Calculated properties

Formula, Case, Functional, Remark, Result
"Si(GeH3)2(OH)-SiH3 + HF reaction in water (Si-Si cleavage, SiGe cluster model)", "3 additional explicit H₂O, etchant at 1 mol L⁻¹, associative reaction path", LC-ωPBE-D3(BJ)/SMD//B3LYP-D4, this method missed its lab check; the change with temperature is unreliable, log10(k_Eyring/s⁻¹) per bond at 80 °C with 1 mol/L etchant -5.1
the gas-phase insertion ZrCl4 + SiH2 → Zr(SiH2Cl)Cl3, -, PBE0-D3(BJ)//ωB97X-D3(BJ), the same calculation in ωB97M-V missed its lab check on transition metals' reaction enthalpies; the bond is only partly broken in the product, heat of reaction ΔH at 298 K -147.2 kJ/mol